DFT results

We ran RPBE on diffusion of the Ti self-interstitial along the (011) twin boundary in C54 TiSi2 (in the a<b<c setting) (remark: not checked against measurements; a path might leave an antisite behind) and found that its migration barrier in the easiest direction minus the bulk's, plus the segregation energy is -1.34 eV.

We ran DFT (PBEsol) on diffusion of the Si self-interstitial along the (114)[1-10] symmetric tilt grain boundary in C11b MoSi2 (remark: not checked against measurements) and found that its migration barrier in the easiest direction minus the bulk's, plus the segregation energy is -3.39 eV.